PBEsol run on potassium chloride (001) surface, 9.4 Å film finished: surface energy γ = 0.13 J/m² [experiment: surface energy = 0.11 J/m² (single crystal, (001) face, 298 K, in air, cleavage)]
PBE run on RuCoGa₂ (110) surface in P4/mmm, tetragonal, 8.2 Å film (remark: doubtful: it includes the strain energy of another functional's geometry) finished: surface energy γ = 1.45 J/m²
LDA run on InGa₂Al₂Sb₅ (112̄0) surface in R3m, rhombohedral, 6.7 Å film (remark: doubtful: it includes the strain energy of another functional's geometry) finished: surface energy γ = 0.64 J/m²
rigid-ion Morse (force field) run on MgZn₂O₃ (112̄0) surface in P3m1, trigonal, 8.0 Å film finished: surface energy γ = 1.28 J/m²